{"formula": "3C-SiC", "sg": "F-43m, #216", "case": "Co_{Si} defect, 3C structure, spin-1/2 center with net charge 0 and roughly Cs symmetry", "xc": "HSE06 hybrid DFT", "summed spin population Σρ(C) [electrons]": -0.48, "summed spin population Σρ(Co) [electrons]": 1.42, "summed spin population Σρ(Si) [electrons]": 0.06}
{"formula": "C", "sg": "Fd-3m, #227", "case": "Tc_{C} defect, +1 charge state, spin-1, nearly tetrahedral (T_d)", "xc": "PBEsol on HSE06 geometries", "summed spin population Σρ(C) [electrons]": 0.56, "summed spin population Σρ(Tc) [electrons]": 1.44}